{"formula": "an O vacancy with added 2 H near the interface of amorphous SiO2 on amorphous InGaZnO4", "case": "5.6 Å into the amorphous SiO2 from interface 2", "xc": "TASK", "remark": "one site in one model; a metastable level in HSE06; the same calculation in HSE06 missed its lab check", "E_t − E_v (+2/0), a-InGaZnO4 [eV]": 0.80}
{"formula": "interstitial Cu atom in the vicinity of the a-Al2O3/a-InGaZnO4 interface", "case": "1.2 Å inside a-InGaZnO4 from interface 1, O coordination number 4 (q = +3) and 3 (q = +1)", "xc": "HSE06", "remark": "one site in one model; one charge is only metastable; the glass itself may hold the carrier; not converged with the cell's size", "E_t − E_v (+3/+2), a-InGaZnO4 [eV]": -0.07, "conduction band minimum of amorphous InGaZnO4 minus the (+3/+2) charge transition level [eV]": 2.69, "E_t − E_v (+3/+2), a-Al2O3 [eV]": -0.47, "conduction band minimum of amorphous Al2O3 minus the (+3/+2) charge transition level [eV]": 5.90}
{"formula": "C on O's site with added H near the interface of amorphous HfO2 on amorphous InGaZnO4", "case": "0.9 Å into the amorphous InGaZnO4 from interface 1", "xc": "TASK", "remark": "one site in one model; a metastable level in HSE06; the glass itself may hold the carrier; includes a wider rearrangement of the stack; the same calculation in HSE06 missed its lab check", "E_t − E_v (+2/+1), a-InGaZnO4 [eV]": 2.11, "E_t − E_v (0/-1), a-InGaZnO4 [eV]": 2.08}